{"formula": "cleavage of fluorine from surface-bound Al(C2H5)2F, with Al(C2H5)2 and F both staying adsorbed, on Al3Ti(110) terminated by aluminum", "xc": "r²SCAN+rVV10//rev-vdW-DF2", "remark": "this method puts whole depositions too far uphill", "ΔE_rxn (species adsorbed separately) [eV]": 0.29}
{"formula": "β-silicon nitride", "case": "As interstitial defect (As_{i})", "xc": "HSE06", "remark": "a lower state may be missing; a further charge may be stable; this method missed its lab check", "lowest stable charge state q [e]": -3}
{"formula": "pair of neutral Zn and Rh atoms in vacuum", "case": "lowest state identified, spin-unrestricted SCF", "xc": "scalar-relativistic ωB97M-V", "remark": "unlike r2SCAN's", "net unpaired electron count at an internuclear distance of 0.35 Å": 1, "net unpaired electron count at an internuclear distance of 0.45 Å": 1}
{"formula": "BN", "sg": "F-43m", "case": "interstitial Si, neutral", "xc": "PBEsol", "remark": "from a small supercell, whose images affect the defect strongly", "on-site force constant of Si along the softest direction [eV/Å²]": 29.9, "intermediate principal on-site spring constant k_mid of silicon [eV/Å²]": 42.1, "on-site spring constant k_max of silicon in the direction of greatest stiffness [eV/Å²]": 42.6}
{"formula": "amorphous In-Ga-Zn oxide (In:Ga:Zn = 1:1:4)", "case": "O atom (bonded to 4 Zn; 2.95 Å from the defect) at interstitial H (charge -1; as a hydroxyl; nearest metals Zn at 2.5 Å, Zn at 2.5 Å, Zn at 2.5 Å, Zn at 2.6 Å and Zn at 3.1 Å)", "xc": "r2SCAN", "remark": "not checked against measurements; a learned potential made the glass; metals trap two of the electrons, and in HSE06 such forms are almost never as stable as charge +1; without the cell's charged background, about 0.2 eV higher per unit of positive charge; with the core hole its sign may differ", "initial-state O 1s binding energy relative to the average for oxygen in the defect-free film [eV]": 0.22, "change in the atom's initial-state O 1s binding energy on introducing the defect [eV]": -0.19}
{"formula": "YF3 (010)", "case": "reaction Y* + 3 F* + HI(g) → Y vacancy + YF2I(g) + HF(g) at a top Y atom (originally bonded to 8 F), 1.66 nm² supercell", "xc": "RPBE//r²SCAN+rVV10", "remark": "r2SCAN+rVV10 missed its lab check on which materials etch", "ΔE_rxn per atom removed (overall reaction) [eV]": 3.59}
{"formula": "gaseous La(SH)⁻", "case": "doublet, anion of: (sulfanyl)lanthanum", "xc": "ωB97X-D3(BJ)", "zero-point energy correction [eV]": 0.205}
{"formula": "rock salt GaN with Ca on 8.33% of the cation sites and Si on 8.33% of the cation sites", "case": "stress-free, one quasi-random Ga40Ca4Si4N48 cell", "xc": "LDA", "remark": "not checked against measurements", "unit-cell dimension a [Å]": 4.228}
{"formula": "bare W(110)", "case": "N atom (bonded to 3 Si, and to W of the surface) of intact adsorbed trisilylamine, coverage 0.88 per nm²", "xc": "r²SCAN+rVV10", "remark": "partly dissociated, with a bond stretched by over 18%; at best metastable, as a reacted form is lower", "length of the N–Si bond [Å]": 1.83, "interatomic distance of the N-W bond (adsorbate to substrate) [Å]": 2.26, "perpendicular height above the outermost heavy atom of the adsorbate-free substrate [Å]": 2.2}
{"formula": "S_1 on Pt(111)", "xc": "PBEsol", "remark": "the same calculation in r2SCAN+rVV10 missed its lab check on barriers", "ΔE_hop, easy direction [eV]": 0.728}
{"formula": "nickel monosilicide", "sg": "Pnma, orthorhombic", "case": "freestanding 0.77 nm thick membrane with (100) surface orientation, made, 12 atomic layers, Si termination top and bottom, bulk-truncated d_12(Si–Ni) = 0.87 Å, ordered N adatoms (5.4 nm⁻²) on the top face only, 300 K, I ∥ [010]", "xc": "r2SCAN", "remark": "not checked against measurements; partly reconstructed from the ideal cut", "ballistic conductance per unit width for a Fermi level shift of -0.2 eV [G₀/nm]": 5.45, "ballistic conductance per unit width for a Fermi level shift of -0.1 eV [G₀/nm]": 5.24, "ballistic conductance per unit width for a Fermi level shift of +0.1 eV [G₀/nm]": 7.38, "ballistic conductance per unit width for a Fermi level shift of +0.2 eV [G₀/nm]": 7.16}
{"formula": "single Ru adatom on Si(100)-(2×1), with one OH and one H on each dimer, and every OH on the same side of the row", "case": "including reactive configurations with the surface", "xc": "r²SCAN+rVV10", "remark": "this method missed its lab check; an atom lies within the surface; it reacts with the surface, and a lower structure may well be missing", "adatom binding energy E_b, free-atom reference (positive = bound) [eV]": 5.02}
{"formula": "AlF* → Al* + F* on IrAl(110) (Al/Ir termination)", "xc": "optB88-vdW//rev-vdW-DF2", "remark": "this method puts whole depositions too far uphill", "ΔE_rxn (species adsorbed separately) [eV]": 1.53}
{"formula": "ruthenium aluminide", "sg": "Pm-3m, cubic", "case": "freestanding 1.9 nm thick membrane with (110) surface orientation, made, slab of 9 atomic layers, ordered F adlayer (7.9 atoms/nm²) on the top surface, 300 K, transport along [1-10]", "xc": "RPBE on rescaled r²SCAN geometries", "remark": "not checked against measurements", "ballistic conductance per unit width for a Fermi level shift of -0.2 eV [G₀/nm]": 22.3, "ballistic conductance per unit width for a Fermi level shift of -0.1 eV [G₀/nm]": 20.9, "ballistic conductance per unit width for a Fermi level shift of +0.1 eV [G₀/nm]": 17.8, "ballistic conductance per unit width for a Fermi level shift of +0.2 eV [G₀/nm]": 15.3}
{"formula": "an O vacancy in amorphous InGaZnO4 (cooled at 3 K/ps)", "case": "168-atom sample no. 1, Fermi level at the conduction band minimum, against ½O2", "xc": "r2SCAN", "remark": "a learned potential made the glass; not checked against measurements", "defect formation energy at the lowest-energy site, q = 0 [eV]": 2.87}
{"formula": "aluminum nitride", "case": "Sr-for-Al substitution (SrAl)", "xc": "HSE06", "remark": "a charge may not be stable; a lower state may be missing; a further charge may be stable; not checked against measurements", "q_max (stable charge states) [e]": 2}
{"formula": "gas-phase reaction WH6 + NH3 → WH5(NH2) + H2", "xc": "CCSD(T)//PBE0-D3(BJ)", "remark": "not checked against measurements; the reactants first form a complex; the barrier from the reactants' complex may be much higher", "enthalpy of activation, ΔH‡, at T = 298 K for a single step, with separated reactants as the zero of enthalpy [kJ mol⁻¹]": -1.9}
{"formula": "amorphous MoO3 with 4.1 × 10¹⁴ OH/cm² (model of Mo native oxide)", "case": "reaction O-H* + Hf(NEtMe)4 → O-Hf(NEtMe)3* + HNEtMe (Hf(NEtMe)4 = tetrakis(ethylmethylamido)hafnium), surface cell area 1.46 nm²", "xc": "optB88-vdW//r²SCAN+rVV10", "remark": "not checked against measurements; one patch of a glass that a learned potential made", "final-state energy with products adsorbed, relative to reactants at infinite separation [eV]": -2.93, "E(separated products) − E(separated reactants) [eV]": -2.14, "ΔE_des (gaseous product) [eV]": 0.78}
{"formula": "process InH2(OH)(g) + e⁻ → InH(OH)(g) + H⁺(g) + 2e⁻", "xc": "PBE0-D3(BJ)//ωB97X-D3(BJ)", "remark": "not checked against measurements", "thermodynamic threshold (T = 0 K) [eV]": 16.44}
{"formula": "the gas-phase dissociative ionization e⁻ + GeCl3(dmp) → GeCl3 + dmp⁺ (rearranged) + 2 e⁻", "case": "dmp: 3-dimethylaminopropyl", "xc": "PBE0-D3(BJ)//ωB97X-D3(BJ)", "remark": "not checked against measurements", "thermodynamic threshold (T = 0 K) [eV]": 8.31}
{"formula": "CHCHC surface species on a TaSi2(10-12) slab with silicon termination", "xc": "optB88-vdW//rev-vdW-DF2", "remark": "the same calculation in rev-vdW-DF2 missed its lab check; the surface itself rearranges", "formation energy w.r.t. CH4(g) + H2(g) [eV]": 2.55}
{"formula": "Zn/Zr co-substituted wurtzite AlN with cation-site fractions of 8.33% Zn and 8.33% Zr", "case": "film orientation (0001), 0% biaxial strain, Al40Zn4Zr4N48 simulation cell, one quasi-random structure", "xc": "LDA", "remark": "not checked against measurements", "κ_⊥ (static, perpendicular to c, fixed strain)": 9.18, "static dielectric constant along c at fixed strain": 12.23}
{"formula": "magnesium oxide", "case": "P-for-O substitution (PO), net magnetization 1 μB (q = +4), 0 μB (q = +3)", "xc": "HSE06", "remark": "it has rearranged away from the named sites; one charge is never the lowest (negative U); an unsure charge correction; such values missed their lab check", "emission FWHM at 0 K for electron capture in charge state +4 [eV]": 0.71}
{"formula": "nickel monoaluminide", "sg": "Pm-3m, cubic", "case": "Al excess of 0.2 at.%", "xc": "r²SCAN + transition-state theory with r²SCAN vibrations", "remark": "this method missed its lab check on diffusion in compounds; a lower path may exist", "E_a of the formula-unit net-transport diffusivity (not tracer) at 300 °C [eV]": 3.44, "log10 of the mass-transport (not tracer) diffusion coefficient of whole formula units in cm²/s at 100 °C": -47.4, "log10 of the mass-transport (not tracer) diffusion coefficient of whole formula units in cm²/s at 300 °C": -31.3, "log10 of the mass-transport (not tracer) diffusion coefficient of whole formula units in cm²/s at 400 °C": -26.8, "pre-exponential factor of the net-transport (non-tracer) diffusion coefficient of whole formula units [cm²/s]": 0.08, "activation volume ΔV* of the net-transport diffusion coefficient of complete formula units (not a tracer coefficient) [atomic volumes]": 1.35}